Calculated properties

compound & symmetry & theory & colour CIELAB (L*) & colour CIELAB (a*) & colour CIELAB (b*) & colour CIELAB (C*) \\
\hline
monoclinic Sr$_2$Au$_6$ZnGe & C2/m & r²SCAN & 83 & 3 & 1 & 3 \\